Calculated properties

compound, symmetry, system, functional, remark, result
KCu₄AsS₄, P2₁, "V_Cu, crystallographic site 2a located at 0.13, 0.49, 0.39", HSE06, -, acceptor ionization energy (−/0) 0.13 eV; (−/0) acceptor level below the conduction band 2.12 eV
Mg2NF, I41/amd, C on N's site, HSE06, further charges may be stable, (0/+) donor level above the valence band 0.78 eV; donor ionization energy (0/+) 2.82 eV; acceptor ionization energy (−/0) 1.67 eV; (−/0) acceptor level below the conduction band 1.93 eV
hexagonal zirconium ruthenium phosphide, -, "(101̄0) face, Zr termination above P", r²SCAN, -, change in distance of the outermost Zr atoms from the slab midplane on relaxation -0.18 Å
Bi₂Se₂S, R3m, "Se_Bi, crystallographic site 3a located at 0, 0, 0", r2SCAN+rVV10 with HSE06 band edges, further charges may be stable, (−/+) transition level above the valence band 0.57 eV; (−/+) transition level below the conduction band 0.54 eV
beta-gallium sesquioxide, C2/m, nearest-neighbor Ge_Ga–F_O pair, r²SCAN, -, metastable (+/2+) double donor level above the valence band 2.94 eV; metastable (0/+) donor level above the valence band 2.58 eV
Sc₀.₅Mn₀.₅Se, Fm3̄m, disordered solid solution, r²SCAN, -, formation energy from the elements -1.33 eV/atom
Sr₂VO(AsO₄)₂, Cc, "(101̄) face, O termination above O and O, from the bulk band edges", r2SCAN+U, -, valence band maximum below the vacuum level 5.86 eV
Cu3Al, Pmmn, "(001) surface, ending in 2 Cu over CuAl", r²SCAN, -, surface energy γ 1.45 J m-2
double perovskite Y₂CoRuO₆, -, "(010) face, 2 O termination above Y", r2SCAN+U, -, magnetization integrated within the sphere around each topmost Co atom 2.45 μB; magnetization integrated within the sphere around each topmost Ru atom 1.04 μB
ScWN₃, R3c, "Mg_Sc, assuming phase equilibrium with the bulk decomposition products", r2SCAN with HSE06 band edges, -, midgap formation energy 1.55 eV
ferroelectric lithium metaniobate, R3c, Liᵢ, DD-RSH-CAM, further charges may be stable, ZPL position for hole capture by a center of charge 0 5.04 eV; Franck–Condon shift for hole capture at charge 0 0.94 eV; emission peak energy for radiative hole capture in charge state 0 4.10 eV; free-to-bound emission linewidth at 300 K (hole capture in charge state 0) 0.72 eV
α-quartz germanium(IV) oxide, -, "copper diffusing interstitially, charge state +2, unpaired electrons: 1", r²SCAN, -, "migration barrier along [0 0 1] 0.19 eV; E_m (3D, upper bound) 1.08 eV"